aqueous [WOF4(H2O)]⁻, distorted octahedral, doublet by ωB97M-V/SMD//B3LYP-D4 with no outer waters => intrinsic atomic orbital charge on W 2.04 e, mean intrinsic atomic orbital charge per F ligand -0.62 e, intrinsic atomic orbital charge on the oxo ligand -0.68 e, intrinsic atomic orbital charge on the water ligand 0.12 e, intrinsic atomic orbital charge on the most positive H 0.434 e, spin population on W 0.92
the gas-phase dissociation Co(CO)2(NO)(py)⁺ → Co(CO)2(NO)⁺ + pyridine, py: pyridine by ωB97M-V//ωB97X-D3(BJ) (remark: not checked against measurements; spin-contaminated) => dissociation energy at 0 K 1.95 eV
post-reaction complex of the ligand exchange SnH2Cl2 + AlH3 → SnH3Cl + AlH2Cl in the gas phase, multiplicity = 1 by PBE0-D3(BJ)//ωB97X-D3(BJ) (remark: not checked against measurements) => enthalpy at 298 K relative to the separated reactants -138.4 kJ/mol
clean (001)-oriented slab of monoclinic WO3, etch step *OH + *OH → *O + H2O(g) (H2O forming from OH and a neighbouring OH; once the site has reacted with 2 HCl), 1.08 nm^2 surface supercell by r²SCAN+rVV10 (remark: the initial surface may have a lower form) => zero-point correction to the reaction energy (to the separated products) -0.06 eV